First-principles data

Crystal  Case  Method  Remark  Quadrupole coupling C_Q of ¹⁷O [MHz]
low-density a-InGaZnO₄ model with ρ = 5.53 g·cm⁻³  O atom (bonded to 2 Ga and 1 Zn; 2.72 Å from the defect) at interstitial H (charge -1; as H on metal; nearest metals Zn at 1.6 Å, Zn at 2.0 Å, Zn at 2.6 Å, Ga at 3.1 Å and Ga at 3.2 Å)  HSE06 on r2SCAN geometries  such values missed their lab check; a learned potential made the glass; usually not the lowest form at this charge  -5.37